1. MgPt5Ga (P4/mmm, no. 123): r2SCAN meta-GGA magnesium electric field gradient (Vzz) -0.23 ×10²¹ V/m², ηQ(Mg) 0.00, magnitude of CQ(Mg) 1.12 MHz, position of the highest-frequency peak in the magnesium NQR spectrum 0.335 MHz, gallium electric field gradient (Vzz) -1.62 ×10²¹ V/m², ηQ(Ga) 0.00
2. C16H10BrNO2 (P-1): r²SCAN+rVV10 shifted to the HSE06 gap long-wavelength index of refraction 1.84, ε∞ 3.39, real part of the complex refractive index at 589 nm 1.91, long-wavelength birefringence 0.159, birefringence at 589 nm 0.178, constringence 17
3. Sr2ZnIrO6 (P-1, no. 2): r2SCAN meta-GGA volume 12.3 Å³ per atom
4. LiScPuCl6 (P-31c, no. 163): r²SCAN+U calculated bandgap 0.13 eV
5. BaCuPaS4 (P2_1/m, no. 11): r2SCAN meta-GGA average Bader charge of Ba 1.52 e, average Bader charge of Cu 0.48 e, average Bader charge of Pa 2.32 e, average Bader charge of S -1.08 e
6. rock-salt potassium iodide: r²SCAN+rVV10 electron DOS mass mde 0.33 m_e, effective conduction band density of states (300 K) 4.8e+18 per cm³, CB1–CB2 separation 2.23 eV, valence-band hole effective mass 2.3 m_e, hole DOS effective mass 4.2 m_e, effective density of states in the valence band at 300 K 2.1e+20 per cm³
7. V10Ge6B (P-31m): r2SCAN meta-GGA V 3d contribution to N(EF) in states per eV per V atom 0.99, Ge 4s contribution to N(EF) in states per eV per Ge atom 0.004, Ge 4p contribution to N(EF) in states per eV per Ge atom 0.064, B 2p contribution to N(EF) in states per eV per B atom 0.032
8. BaAu2Ga3 (C2/m, no. 12): r2SCAN meta-GGA perceptual lightness L* 82, redness (a*) 2, b* (CIELAB color) 3, CIELAB chroma C* 3
9. silver(II) pyrosulfate (P-1, no. 2): r2SCAN meta-GGA slope of Eg versus pressure 40.8 meV/GPa, calculated band gap volume deformation potential -1.10 eV, calculated volume deformation potential of the minimum direct band gap -1.09 eV, d ln M/d ln V -0.45, B 27.0 GPa
10. MgTa2N4 (Cmcm, no. 63): r2SCAN meta-GGA electron DOS mass mde 1.1 m_e, effective conduction band density of states (300 K) 2.8e+19 per cm³, CB1–CB2 separation 0.12 eV, valence-band hole effective mass 0.50 m_e, hole DOS effective mass 0.47 m_e, effective density of states in the valence band at 300 K 8.1e+18 per cm³
11. Hf3Mn2Si3 (Cmcm, no. 63): r2SCAN meta-GGA volume 16.0 Å³ per atom
12. Lu4Zr3O12 (P1, no. 1): r²SCAN shifted to the HSE06 gap long-wavelength index of refraction 2.01, ε∞ 4.05, real part of the complex refractive index at 589 nm 2.04, long-wavelength birefringence 0.042, birefringence at 589 nm 0.046, constringence 46
13. Sr4CuAu3 (Pmm2, no. 25): r2SCAN meta-GGA average Bader charge of Sr 1.32 e, average Bader charge of Cu -0.97 e, average Bader charge of Au -1.44 e
14. Y2NiSn (P2_1/m, no. 11): r2SCAN meta-GGA bulk resistivity times mean free path along the axis where the product is largest 88.8 ×10⁻¹⁶ Ω m²
15. HfIrGa5 (P4/mmm): r2SCAN meta-GGA bulk modulus B0 126 GPa
16. Sc2Cr3Si4 (P4_12_12, no. 92): r2SCAN meta-GGA bulk modulus B0 109 GPa
17. Zr6Pd16Al7 (Fm-3m, no. 225): r2SCAN meta-GGA R at λ = 450 nm 55 %, R at λ = 550 nm 56 %, R at λ = 633 nm 57 %, R at λ = 650 nm 57 %
18. CaY5Al3 (P6_3/mcm, no. 193): r2SCAN meta-GGA Ca 3d contribution to N(EF) in states per eV per Ca atom 0.21, Y 4d contribution to N(EF) in states per eV per Y atom 0.97, Al 3p contribution to N(EF) in states per eV per Al atom 0.25
19. Ca4Pd3 (C2/c, no. 15): r2SCAN meta-GGA average Bader charge of Ca 1.29 e, average Bader charge of Pd -1.72 e
20. RbNaSiF6 (P312, no. 149): r2SCAN meta-GGA magnitude of CQ(Na) 2.92 MHz, position of the highest-frequency peak in the sodium NQR spectrum 1.46 MHz, silicon electric field gradient (Vzz) 0.071 ×10²¹ V/m², ηQ(Si) 0.00, fluorine electric field gradient (Vzz) 11.7 ×10²¹ V/m², ηQ(F) 0.08
21. YIrSi3 (I4mm, no. 107): r2SCAN meta-GGA interband imaginary permittivity ε″ at 0.5 eV 25, interband imaginary permittivity ε″ at 0.75 eV 27, interband imaginary permittivity ε″ at 1 eV 34, interband imaginary permittivity ε″ at 1.25 eV 24, interband imaginary permittivity ε″ at 1.5 eV 25, interband imaginary permittivity ε″ at 2 eV 24
22. La5Sb4Te (Immm): r²SCAN+rVV10 volume 34.6 Å³ per atom
23. Tb4Ir7Ge6 (Im-3m, no. 229): r2SCAN meta-GGA stiffness coefficient c11 293 GPa, stiffness coefficient c12 111 GPa, stiffness coefficient c44 114 GPa
24. Ru2VGa (P4/mmm, no. 123): r2SCAN meta-GGA density of electronic states at εF 0.47 per eV per atom
25. KLiIn2Br8 (I-4m2, no. 119): r²SCAN+rVV10 shifted to the HSE06 gap ordinary index no at 589 nm (E ⊥ c) 1.78, real part of the refractive index for E ∥ c at 589 nm 1.90
26. CaIn2Bi5 (I4/mmm, no. 139): r²SCAN+rVV10 bulk modulus B0 49 GPa
27. Y2AgBiO6 (R3, no. 146): r2SCAN meta-GGA occupation n_4d per Ag atom 9.9, mean energy of the filled silver 4d states measured from the valence band edge -1.49 eV, occupation n_4d per Y atom 1.1, mean energy of the filled yttrium 4d states measured from the valence band edge -3.09 eV, occupation n_6s per Bi atom 1.0, mean energy of the filled bismuth 6s states measured from the valence band edge -9.17 eV
28. C14H8Br2 (P2_1, no. 4): r²SCAN+rVV10 G 5.5 GPa, Young's modulus E 14.4 GPa, lateral contraction ratio ν 0.31, density ρ 2.08 g/cm^3, B 12.2 GPa, universal anisotropy index (5G_V/GR + KV/KR − 6) 2.0
29. SrCa2 (I4/mmm, no. 139): r2SCAN meta-GGA mean Bader basin volume V_Bader of Sr 35.0 Å³, mean Bader basin volume V_Bader of Ca 53.0 Å³
30. CsCoScCl6 (C2, no. 5): r²SCAN+U+rVV10 net spin moment 0.33 μB/atom
31. Cd2UO5 (C2/c): HSE06 hybrid DFT calculated bandgap 3.91 eV
32. Zr5Ga2Sb (I4/mcm, no. 140): r2SCAN meta-GGA stiffness coefficient c11 214 GPa, stiffness coefficient c12 74.3 GPa, stiffness coefficient c13 78.7 GPa, stiffness coefficient c33 175 GPa, stiffness coefficient c44 65.2 GPa, stiffness coefficient c66 70.9 GPa